A neutral K vacancy in KNa2AsI6 (R3) (40-atom cell, from the pure elements) was studied in vdW-DF-cx (remark: doubtful: it includes the strain energy of another functional's geometry), where its E_form equals 3.96 eV.